| Crystal | Symmetry | Case | Method | Remark | Surface energy [J/m2] |
|---|---|---|---|---|---|
| trigonal SrOs2O6 | P-31m | (10-11)-oriented surface, 3.4 Å film | vdW-DF3-opt2 | doubtful: it includes the strain energy of another functional's geometry | 0.8 |